DFT (r2SCAN) predicts that YNi3Cu2 (space group P6/mmm) has a density of states within about 0.2 eV of the Fermi level of 0.651 states/eV per atom. hybrid DFT (HSE06) gives N2 Sc3 (space group P-3m1) (biaxial ε∥ = +1%, (0001) plane) a density of states within about 0.2 eV of the Fermi level of 0.263 states/eV per atom, an energy relative to the unstrained cell of 3.307 meV/atom and a mean in-plane stress, positive in tension of 3.680 GPa. optB86b-vdW+U gives ErPtBi (space group F-43m) a density of states within about 0.2 eV of the Fermi level of 0.735 states/eV per atom, a mean Fermi velocity of 0.452 10⁵ m/s, a spin polarisation near the Fermi level of -92.25 % and a largest spin moment on one atom of 3.003 μB. r2SCAN+SOC gives Ni1 Ta1 (space group P4/nmm) a density of states within about 0.2 eV of the Fermi level of 0.516 states/eV per atom and a mean Fermi velocity of 4.592 10⁵ m/s. r2SCAN+SOC gives Ag1 C1 Ir1 Y2 (space group P4/mmm) a density of states within about 0.2 eV of the Fermi level of 0.290 states/eV per atom. optB88-vdW gives Ti2Mo2CN (space group Imm2) a density of states within about 0.2 eV of the Fermi level of 0.742 states/eV per atom. rSCAN predicts that molybdenum monoarsenide (MoAs) (space group P4/nmm) (lattice fixed to that of MoSi) has a density of states within about 0.2 eV of the Fermi level of 0.424 states/eV per atom and a mean Fermi velocity of 6.346 10⁵ m/s. v2-sregTM gives Ag2 Cu1 Mo2 (space group I4mm) (at 12 GPa) a density of states within about 0.2 eV of the Fermi level of 0.640 states/eV per atom. TPSS gives Cu1 W5 (space group Cmmm) a density of states within about 0.2 eV of the Fermi level of 0.794 states/eV per atom. DFT (PBEsol) gives In2 La6 N1 O1 (space group Fm-3m) (remark: doubtful) a density of states within about 0.2 eV of the Fermi level of 0.532 states/eV per atom. vdW-DF-cx predicts that Ga2 Ni1 Rh3 (space group P-3m1) has a density of states within about 0.2 eV of the Fermi level of 0.971 states/eV per atom, a spin polarisation near the Fermi level of -27.79 % and a largest spin moment on one atom of 0.482 μB. SCAN+rVV10 gives C1 Nb2 Zn1 (space group P6_3/mmc) (biaxial ε∥ = +2%, (10-10) plane) a density of states within about 0.2 eV of the Fermi level of 0.319 states/eV per atom.